Pt-Zn-Cu compound PtZn2Cu in Cmmm; MS2; DOS within ~0.2 eV of EF 0.279 states/eV per atom; avg. Fermi velocity vF 8.575 10⁵ m/s
zirconium indium nitride (Zr6In2N) in Fm-3m; WC; DOS within ~0.2 eV of EF 1.163 states/eV per atom
Ba-Pd-Li compound Ba2PdLi in R3m; r2SCAN; DOS within ~0.2 eV of EF 0.953 states/eV per atom; avg. Fermi velocity vF 2.955 10⁵ m/s
cobalt nickel germanide (Co2NiGe2) in R3m, at 4 GPa; AM05; DOS within ~0.2 eV of EF 0.493 states/eV per atom
Ta-Re compound Ta4Re in R-3m; AM05; DOS within ~0.2 eV of EF 0.856 states/eV per atom
Zr3N2 in R-3m, +2.4% uniaxial strain along [1-100], other dimensions held; r2SCAN+SOC; DOS within ~0.2 eV of EF 0.427 states/eV per atom
Y2HfIn3 in P4/mmm; WC; DOS within ~0.2 eV of EF 0.865 states/eV per atom
PdTeSe in Pmn21; HSE06; DOS within ~0.2 eV of EF 0.424 states/eV per atom
vanadium boride (V2B3) in Cmcm; SOGGA11; DOS within ~0.2 eV of EF 0.460 states/eV per atom
Pd5Pt in P4/mmm; HSEsol (remark: doubtful: it relaxed to a cell whose proportions differ from the given one's by over 8%); DOS within ~0.2 eV of EF 1.139 states/eV per atom
TiS in P-62m; LDA; DOS within ~0.2 eV of EF 0.570 states/eV per atom
quaternary Heusler VFeCoSi; r2SCAN-L; DOS within ~0.2 eV of EF 0.391 states/eV per atom; avg. Fermi velocity vF 2.002 10⁵ m/s; spin polarisation near the Fermi level 89.71 %; max. atomic spin moment ms 1.109 μB
BAl3N2As2 in P3m1; r2SCAN; DOS within ~0.2 eV of EF 0.163 states/eV per atom
Zr-Ag-Zn compound ZrAgZn in P-6m2; LDA (VWN) (remark: doubtful); DOS within ~0.2 eV of EF 0.617 states/eV per atom
Au-Sn-Cu-In compound Au2SnCuIn2 in P-4m2; r2SCAN+SOC; DOS within ~0.2 eV of EF 0.360 states/eV per atom
Mg2ZrN2 in P-3m1; rSCAN; DOS within ~0.2 eV of EF 0.237 states/eV per atom